| Formula | Symmetry | Functional | Remark | Energy of mixing from CdSe and HgSe in the P63mc structure [meV/atom] |
|---|---|---|---|---|
| CdHgSe2 | Cm | hybrid DFT (HSE06) | doubtful: it includes the strain energy of another functional's geometry | 3.073 |